DFT results

Task: estimate the r2SCAN+rVV10 result for Ba$_{2}$CuO$_{2}$I in R$\bar{3}$m.
Answer: mass per unit volume 5.03 g/cm³, decomposition energy ΔE$_{d}$ (compound minus competing phases) 8 meV atom⁻¹ and atomisation energy per atom 4.78 eV atom⁻¹

Q: What does r²SCAN give for Ni2NdGe2 in I4/mmm, no. 139?
A: The mass per unit volume is 8.10 g/cm³, the decomposition energy ΔE$_{d}$ (compound minus competing phases) is -46 meV atom⁻¹ and the total DOS at the Fermi energy is 0.66 per eV per atom.